DFT results

We ran RPBE on Si substituting for Ni at the coincidence interface of Pnma NiSi(010) with Ta-terminated WC-type TaN(0001) (one antisite atom per 1.42 nm², 5:19 coincidence of surface cells, 7.4° rotation, TaN strained by 3.5% and -3%) (remark: the same calculation in r2SCAN missed its lab check; an idealized interface, with no sites tried inside the TaN; the conductor would break within itself first) and found that its Rice–Wang cohesion change ΔW_sep per antisite atom on the TaN fracture surface (negative means embrittling, positive means strengthening) is -0.30 eV. We ran PBEsol on W on the Si site at the coincidence interface between tetragonal WSi2(110) and Ta-terminated TaN(0001) in the WC structure (one antisite atom per 0.71 nm², 4:9 coincidence of surface cells, 0.2° rotation, TaN strained by 3.1% and 2.3%) (remark: the same calculation in r2SCAN missed its lab check; an idealized interface, with no sites tried inside the TaN; the conductor would break within itself first) and found that its Rice–Wang cohesion change ΔW_sep per antisite atom on the TaN fracture surface (negative means embrittling, positive means strengthening) is 2.32 eV.